Within r²SCAN, an erbium antimonide/4H-SiC(000-1) Schottky junction is found to have an energy per unit interface area of 1.66 J/m^2.
a PtCoO2/4H-SiC(000-1) Schottky junction was studied in r²SCAN, where its energy per unit interface area equals -2.64 J/m^2.
Within r²SCAN, an erbium monosilicide/6H-SiC(000-1) Schottky junction is found to have an energy per unit interface area of 2.02 J/m^2.
Within r²SCAN, a WRh3/aluminum phosphide (110) Schottky junction is found to have an energy per unit interface area of 0.92 J/m^2.
Within r²SCAN, a CuZn/β-Ga2O3(100) Schottky junction is found to have an energy per unit interface area of 1.40 J/m^2.
a Zr5Si3/cadmium telluride (001) Schottky junction was studied in r²SCAN, where its energy per unit interface area equals 0.32 J/m^2.
Within r²SCAN, a WRh3/silicon(100) Schottky junction is found to have an energy per unit interface area of -0.79 J/m^2.
TiH2 on 3C-SiC(001) was studied in r²SCAN, where its energy per unit interface area equals 2.03 J/m^2.
a PtCoO2/AlGaN2(000-1) Schottky junction was studied in r²SCAN, where its energy per unit interface area equals -2.25 J/m^2.
an Y5Si3/silicon(100) Schottky junction, with interfacial In was studied in r²SCAN, where its energy per unit interface area equals 0.24 J/m^2.
Within r²SCAN, a silver/aluminum phosphide (001) Schottky junction is found to have an energy per unit interface area of 1.20 J/m^2.
Within r²SCAN, a Sr5Si3/SiGe(100) Schottky junction is found to have an energy per unit interface area of -0.19 J/m^2.
Within r²SCAN, a Ti3Pd5/aluminum phosphide (110) Schottky junction is found to have an energy per unit interface area of 0.47 J/m^2.
Within r²SCAN, a pentatitanium trisilicide/silicon(100) Schottky junction, with interfacial Au is found to have an energy per unit interface area of 0.84 J/m^2.
Within r²SCAN, a MoNi4/O-terminated diamond(111) Schottky junction is found to have an energy per unit interface area of -2.74 J/m^2.
Within r²SCAN, a Zr3Si2/β-Ga2O3(001) Schottky junction is found to have an energy per unit interface area of -2.22 J/m^2.
Within r²SCAN, a ZrOs/InGaP2(001) Schottky junction is found to have an energy per unit interface area of 0.38 J/m^2.
Within r²SCAN, a PtPb4/Cd2SeTe(001) Schottky junction is found to have an energy per unit interface area of 0.33 J/m^2.
Within r²SCAN, a ZrNi/gallium nitride (10-10) Schottky junction is found to have an energy per unit interface area of 0.02 J/m^2.
a diplatinum silicide/SiGe(100) Schottky junction was studied in r²SCAN, where its energy per unit interface area equals 0.38 J/m^2.
Within r²SCAN, a Pd5B2/germanium(111) Schottky junction is found to have an energy per unit interface area of 0.20 J/m^2.
Within r²SCAN, a barium monogermanide/silicon(100) Schottky junction is found to have an energy per unit interface area of 0.30 J/m^2.
Within r²SCAN, YIr2 on diamond(001) is found to have an energy per unit interface area of 4.19 J/m^2.
Within r²SCAN, TiSi on Ge(110) is found to have an energy per unit interface area of 1.13 J/m^2.